Calculated properties

[r²SCAN] ordered GaAs0.75P0.25 (P-43m): largest component of the Pockels tensor = 2.30 pm/V, largest EO figure of merit n³r = 82.9 pm/V, largest n³r divided by the dielectric constant along the field = 6.42 pm/V, optical refractive index = 3.305; vs lab value: GaAs0.75P0.25 (alloy): refractive index 3.31 (polycrystal, at 1030 nm, 87 K, Se- or Te-doped, n~1e18 cm-3)
[r²SCAN] LaP2 (Cc): largest component of the Pockels tensor = 2.57 pm/V, largest EO figure of merit n³r = 124 pm/V, largest n³r divided by the dielectric constant along the field = 5.77 pm/V
[r²SCAN] La2Mo2O9 (P1): largest component of the Pockels tensor = 7.41 pm/V, largest EO figure of merit n³r = 72.0 pm/V, largest n³r divided by the dielectric constant along the field = 2.92 pm/V
[r2SCAN and r2SCAN+rVV10] MgBa2Sb2 (Cmc21): largest component of the Pockels tensor = 2.08 pm/V, largest EO figure of merit n³r = 53.8 pm/V, largest n³r divided by the dielectric constant along the field = 3.63 pm/V
[r²SCAN] ZnBa2Se2F2 (P-4m2): largest component of the Pockels tensor = 1.75 pm/V, largest EO figure of merit n³r = 18.9 pm/V, largest n³r divided by the dielectric constant along the field = 1.64 pm/V
[r2SCAN and r2SCAN+rVV10] TiP2S6 (R3): largest component of the Pockels tensor = 5.59 pm/V, largest EO figure of merit n³r = 140 pm/V, largest n³r divided by the dielectric constant along the field = 9.63 pm/V
[r2SCAN and r2SCAN+rVV10] Sr9As4S15 (R3m): largest component of the Pockels tensor = 6.77 pm/V, largest EO figure of merit n³r = 75.9 pm/V, largest n³r divided by the dielectric constant along the field = 7.63 pm/V
[r²SCAN] AlBaSiH (P3m1): largest component of the Pockels tensor = 8.47 pm/V, largest EO figure of merit n³r = 284 pm/V, largest n³r divided by the dielectric constant along the field = 15.9 pm/V